First-principles data

Within r2SCAN+rVV10, SrTiO3 (perovskite, 8 f.u. cell, 3 Y in place of Sr, 3 Al in place of Ti) (one SQS supercell relaxed to zero stress, P1 symmetry, pseudocubic a ≤ b ≤ c) (remark: not checked against measurements; omits the quantum motion that keeps real SrTiO3 non-polar; includes local shifts around the defects) is found to have an average a-axis polar displacement of titanium atoms of 0.004 Å, a polar displacement parallel to b averaged over titanium sites of 0.031 Å and a site-averaged Ti polar displacement δ_c of 0.027 Å.

RP Ca3Ti2O7 ((001) film at +2% biaxial strain, space group Cmc21, the ideal Ruddlesden-Popper cell's axes a ≤ b) was studied in r2SCAN+rVV10 (remark: not checked against measurements), where its average a-axis polar displacement of titanium atoms equals 0.091 Å, its polar displacement parallel to b averaged over titanium sites equals 0.091 Å and its site-averaged Ti polar displacement δ_c equals 0.000 Å.

defective CaTiO3 in the perovskite structure with 1 Ca vacancy and 2 Ti-site Nb per 8 f.u. (minimum-energy configuration among those sampled, fully optimized, P1 symmetry, a ≤ b ≤ c in pseudocubic notation) was studied in DFT (PBEsol) (remark: not checked against measurements; includes local shifts around the defects), where its average a-axis polar displacement of titanium atoms equals 0.013 Å, its polar displacement parallel to b averaged over titanium sites equals 0.058 Å and its site-averaged Ti polar displacement δ_c equals 0.094 Å.

Within DFT (PBEsol), a rutile cell of 16 TiO2 formula units with 1 O replaced with N and 1 H inserted interstitially (most stable ordering identified (Cm), optimized at zero stress, undistorted rutile axes labeled so that a ≤ b) (remark: not checked against measurements; the rutile cell can't hold a distortion that may lower it; undoped rutile TiO2 comes out much too soft; includes local shifts around the defects) is found to have an average a-axis polar displacement of titanium atoms of 0.047 Å, a polar displacement parallel to b averaged over titanium sites of 0.027 Å and a site-averaged Ti polar displacement δ_c of 0.000 Å.

perovskite CaTiO3 with 5 Zr for Ti in 8 formula units (one quasi-random cell, stress-free, space group P1, pseudocubic axes a ≤ b ≤ c) was studied in r2SCAN+rVV10 (remark: not checked against measurements; includes local shifts around the defects), where its average a-axis polar displacement of titanium atoms equals 0.000 Å, its polar displacement parallel to b averaged over titanium sites equals 0.081 Å and its site-averaged Ti polar displacement δ_c equals 0.079 Å.

Within r2SCAN+rVV10, perovskite-phase BaTiO3 with 1 titanium substituted for barium and 1 barium vacancy for every 8 formula units (most stable of the arrangements considered, mechanically free, symmetry Pm, pseudocubic a, b, c from shortest to longest) (remark: not checked against measurements; includes local shifts around the defects) is found to have an average a-axis polar displacement of titanium atoms of 0.000 Å, a polar displacement parallel to b averaged over titanium sites of 0.058 Å and a site-averaged Ti polar displacement δ_c of 0.438 Å.

Within r2SCAN+rVV10, Ga-substituted rutile TiO2 (8-f.u. supercell, 2 Ga_Ti, 1 oxygen vacancy) ((110) film, +2% biaxial misfit strain, most stable of the configurations tested, P1 phase, ideal rutile frame with a ≤ b) (remark: not checked against measurements; for one orientation of the dopants; undoped rutile TiO2 comes out much too soft; includes local shifts around the defects) is found to have an average a-axis polar displacement of titanium atoms of 0.096 Å, a polar displacement parallel to b averaged over titanium sites of 0.002 Å and a site-averaged Ti polar displacement δ_c of 0.066 Å.

Within DFT-LDA, rutile-type TiO2 with 1 Si substituted for Ti per 8 formula units (epitaxial (001) film, misfit strain +2%, C2 symmetry, a ≤ b in the ideal rutile setting) (remark: not checked against measurements; functionals disagree on how polar it is; undoped rutile TiO2 comes out much too soft; includes local shifts around the defects) is found to have an average a-axis polar displacement of titanium atoms of 0.001 Å, a polar displacement parallel to b averaged over titanium sites of 0.001 Å and a site-averaged Ti polar displacement δ_c of 0.000 Å.

Within r2SCAN+rVV10, perovskite-type SrTiO3 in which zirconium replaces 1 of the titanium atoms in 4 formula units ((110) thin film with in-plane lattice fixed to that of SrRuO3, P1 symmetry, pseudocubic notation with a ≤ b) (remark: not checked against measurements; for one orientation of the dopants; omits the quantum motion that keeps real SrTiO3 non-polar; includes local shifts around the defects) is found to have an average a-axis polar displacement of titanium atoms of 0.054 Å, a polar displacement parallel to b averaged over titanium sites of 0.051 Å and a site-averaged Ti polar displacement δ_c of 0.050 Å.

Within DFT-LDA, rutile-type TiO2 with 1 Pb and 2 Ta substituted on the Ti sublattice per 8-formula-unit cell (most stable ordering identified (Cm), optimized at zero stress, undistorted rutile axes labeled so that a ≤ b) (remark: not checked against measurements; undoped rutile TiO2 comes out much too soft; includes local shifts around the defects) is found to have an average a-axis polar displacement of titanium atoms of 0.115 Å, a polar displacement parallel to b averaged over titanium sites of 0.115 Å and a site-averaged Ti polar displacement δ_c of 0.045 Å.

rutile TiO2 with 2 Al for Ti and 1 O vacancy in 8 formula units (lowest arrangement found, (101) film strained 50% of the way to the lattice of IrO2, space group P1, the ideal rutile cell's axes) was studied in r2SCAN+rVV10 (remark: not checked against measurements; undoped rutile TiO2 comes out much too soft; includes local shifts around the defects), where its average a-axis polar displacement of titanium atoms equals 0.038 Å, its polar displacement parallel to b averaged over titanium sites equals 0.037 Å, its site-averaged Ti polar displacement δ_c equals 0.043 Å and its P_ion (formal charges) equals 12.3 μC/cm2.

perovskite BaTiO3 ((110) film at +2% biaxial strain, space group Cm, pseudocubic axes a ≤ b) was studied in DFT-LDA (remark: not checked against measurements), where its average a-axis polar displacement of titanium atoms equals 0.094 Å, its polar displacement parallel to b averaged over titanium sites equals 0.094 Å and its site-averaged Ti polar displacement δ_c equals 0.136 Å.